First-principles data

Within r2SCAN meta-GGA, an Os-on-Fe substitution (Os_Fe) (site 1 of 5) in Fe11Si [C2/m] (on 1 of 33 sublattice sites) is found to have a DOS within ~0.4 eV of EF of 0.609 states/eV per atom, a DOS spin polarization near EF of -36.55 %, a net spin magnetic moment per cell of 83.34 μ_B and a maximum spin magnetic moment on a single atom of 2.829 μ_B. HfS3Te3Zr2 [P1] was studied in rVV10, where its incompressibility equals 31 GPa. Within r2SCAN+D3(BJ), HfZrSeSTe2 [C2/m] is found to have an average distance from Se to its 3 nearest neighbors of 2.708 Å and an average distance from S to its 3 nearest neighbors of 2.596 Å. A S-on-As substitution (S_As) in AsIn4PSb2 [Amm2] (on 1 of 4 sublattice sites) was studied in DFT (PBEsol), where its ΔE_sub equals -0.19 eV.